Compound & System & Theory & Remark & Result \\
\hline
step SiH$_2$Cl$_2$* → SiH$_2$Cl* + Cl* on Cl-precovered NiSi(111) (Ni/Si termination, 6.9 Cl nm⁻²) & lateral cell area: 1.16 nm² & r2SCAN+rVV10//rev-vdW-DF2 & the same calculation in rev-vdW-DF2 missed its lab check on clean surfaces' barriers & activation barrier from the adsorbed reactant 1.19 eV; energy of the transition state relative to the gas-phase reactant 0.81 eV \\
w-AlN & Mo on the Al site, charge 0, spin 1/2, about Cs symmetry, nucleus: Al with 4 N at 1.87 to 1.91 Å, 3.3 Å from the atom with the most spin, mean of 2 alike & r2SCAN on HSE06 geometries & the ground state is unsure; the sign means little, as η is near 1 & quadrupole coupling eQVzz/h of ²⁷Al -2.97 MHz \\
amorphous GaZnO_x (Ga/Zn = 1/2) & O atom (bonded to 2 Ga and 1 Zn; 3.61 Å from the defect) at an O vacancy (charge 0; the missing O was bonded to 1 Ga and 3 Zn; nearest metals Ga at 1.4 Å, Zn at 2.0 Å, Zn at 2.4 Å, Zn at 2.5 Å and Ga at 3.4 Å) & r2SCAN meta-GGA & such values missed their lab check; a learned potential made the glass; includes a lasting rearrangement of the glass & quadrupole coupling C_Q of ¹⁷O 5.93 MHz; field-gradient asymmetry η 0.37 \\
shorted capacitor of tetragonal (P4mm) PbTiO3 (001) between Ru(0001) electrodes & 11 cation planes thick, ending in TiO2, hcp Ru strained to fit the film, abrupt single-domain model, at the interface that the polarization points away from & r2SCAN+rVV10 & not checked against measurements & distance from the film's outermost cations to the electrode's first plane 2.54 Å; buckling of the electrode's first plane 0.25 Å; Bader charge of the nearer half of the electrode 3.04 e/nm²; mean Bader charge of the film's outermost O -1.14 e; greatest height of the film's O beyond its outermost cations 1.00 Å \\
substitutional phosphorus on an titanium site in a-Ti$_{42}$Si$_8$N$_{50}$ & mean of the per-site values & PBEsol on r2SCAN geometries & not checked against measurements; a learned potential made the glass; some hops differ from the host atom's; other atoms move most in some hops; sites were chosen for an easy hop of the host's atom & activation energy of the vacancy hop relative to Ti's own (barrier difference less binding) -0.65 eV \\
bare tetragonal SrTiO3(001), TiO2-ended & ordered monolayer of the carboxylic acid C13H26O2 (R-COOH → RCOO* + H*, R = dodecyl, H* on a surface anion), 3.3 molecules per nm², 1 per cell & rev-vdW-DF2 & this kind of calculation missed its lab check & monolayer thickness (from the uncoated surface's top atom to the molecules', not counting H) 11.3 Å \\
amorphous Ga$_2$O$_3$ & O atom (bonded to 4 Ga; to 3 Ga without the defect; 2.73 Å from the defect) at an O vacancy (charge 0; the missing O was bonded to 3 Ga; nearest metals Ga at 2.1 Å, Ga at 2.1 Å, Ga at 2.3 Å, Ga at 3.0 Å and Ga at 3.2 Å) & r2SCAN meta-GGA & not checked against measurements; a learned potential made the glass; with the core hole its sign may differ & initial-state O 1s binding-energy shift (relative to its element's mean in the defect-free film) 0.10 eV; initial-state O 1s binding-energy shift (relative to the same atom without the defect) 0.27 eV \\
gaseous GeMe2I & name: iododimethylgermanium & binary-encounter-Bethe (BEB) theory on G0W0 levels//ωB97X-D3(BJ) & not checked against measurements & total electron-impact ionization cross section at 8 eV 0.00738 Å²; total electron-impact ionization cross section at 10 eV 0.500 Å²; total electron-impact ionization cross section at 12 eV 1.91 Å²; total electron-impact ionization cross section at 15 eV 4.24 Å²; total electron-impact ionization cross section at 20 eV 8.20 Å²; total electron-impact ionization cross section at 30 eV 13.0 Å² \\